Simulation summary

With DFT (r2SCAN), we obtain for the (110) RuTaV₂ surface (F4̄3m) (slab thickness = 4.3 Å) a calculated band gap of 0.00 eV.

With HSE12s+SOC, we obtain for the (100) Al₅AsSb₄ surface (Imm2) (slab thickness = 8.6 Å) a calculated band gap of 1.28 eV.

Calculations on As₂GaIn₆PSb₄ (Cm) with hybrid DFT (HSE06) yield a calculated band gap of 0.18 eV.

Measurements on CuAlSe2 (I-42d) find a band gap of 2.7 eV. With DFT (r2SCAN), we obtain for CuAlSe2 (R3m) a calculated band gap of 0.00 eV.

Calculations on Ta3NbNi4Si4 (Pm) with DFT (r2SCAN) yield a calculated band gap of 0.00 eV.

With hybrid DFT (HSE06), we obtain for the (110) Ca₂Mg₃Y surface (P4/mmm) (slab thickness = 8.1 Å) a calculated band gap of 0.00 eV.

Calculations on the (110) AgAuCaSr surface (F4̄3m) (slab thickness = 10.5 Å) with WC yield a calculated band gap of 0.00 eV.

Calculations on Nb₃Ru (Cmcm) with MS-B86bl yield a calculated band gap of 0.00 eV.

Calculations on SnSi4C2Ge3 (Imm2) with hybrid DFT (HSE06) yield a calculated band gap of 0.00 eV.

Calculations on the (001) Cu₅Pt₆Sb surface (Immm) (slab thickness = 11.9 Å) with hybrid DFT (HSE06) yield a calculated band gap of 0.00 eV.

With rev-vdW-DF2, we obtain for BrFeO₃Sr₂ (P4/nmm) a calculated band gap of 0.00 eV.

Calculations on the (010) AuCaSr₂ surface (Pnma) (slab thickness = 5.2 Å) with DFT (r2SCAN) yield a calculated band gap of 0.00 eV.

When Co0.3333TiS2 (alloy) is measured, the band gap is 0 eV (a metal, no gap). Calculations on CoS₆Ti₃ (R3̄) with DFT (LDA) yield a calculated band gap of 0.00 eV.

Calculations on a (100)-oriented slab of GeZr₂ (ca. 8 Å thick, outermost germanium exchanged for silicon) with DFT (PBEsol) yield a calculated band gap of 0.00 eV.

With HSE06+D3, we obtain for HfSHBr (R3m) a calculated band gap of 3.13 eV.

With hybrid DFT (HSE06), we obtain for a (101) film of LaRu2Sb2 (about 8 Å thick (on the ordered crystal's own axes), with As for the outermost Sb) a calculated band gap of 0.00 eV.